[LDA] Au2In intermetallic [Cmc21], cadmium replacing indium (CdIn), 1 in 12 (remark: doubtful: it includes the strain energy of another functional's geometry): ΔE_sub = 0.11 eV
[HSE] Ba5Ga2Al3Sn [P-6m2]: formation energy per atom = -0.50 eV/atom
[MACE-MPA-0 (machine-learned potential)] indium orthoarsenate (InAsO4) [Cmcm], neutral indium vacancy (VIn), 36-atom cell, from the pure elements: formation enthalpy = 8.61 eV
[r²SCAN] T′-phase lanthanum copper oxide, rhodium replacing copper (RhCu), 1 in 5: a-axis lattice constant = 4.004 angstrom, length of lattice vector c = 12.65 angstrom, doped-site bond distance d_avg, averaged over the 4 nearest neighbours = 2.013 angstrom, per-atom volume change ΔV/V0 = 0.833 %
[HSEsol] V2Ti2O7 [P-1], (010) surface, 10.0 Å film: ionisation energy = 6.90 eV
[GGA-PBEsol] VPdS2 [P-6m2], (11-20) surface, 4.6 Å film: surface energy = 1.24 J/m^2
[r²SCAN] Sr5Ca3Ni4 [P1]: cell volume per atom = 33.9 Å³ per atom
[PBEsol+DMFT] MnSn4Te5 (manganese tin telluride) [I4] (remark: not the ground state): highest long-lived on-site d-electron moment in the paramagnetic (PM) phase = 4.776 μB, largest unscreened (instantaneous) d-shell local moment = 4.801 μB